CuVO3 (Cm, no. 8), (010) face, 11.0 Å film
functional: GGA-PBEsol
E_surf: 0.88 J/m2

LaZrCu (Cmcm, no. 63), (100) face, 10.1 Å film
functional: MACE-MPA-0 (machine-learned potential)
E_surf: 0.95 J/m2

Mo (Pm-3n), (001) surface, 3.1 Å film
functional: GGA-PBEsol
E_surf: 3.15 J/m2
measured: Mo (phase not stated): mean surface energy 2.63 J/m² (at melting point, in vacuum, zero creep)

MnPt2Cu6 (C2/m), (100) surface, 21.0 Å film
functional: LDA
remark: not the ground state; doubtful: it includes the strain energy of another functional's geometry
E_surf: 2.46 J/m2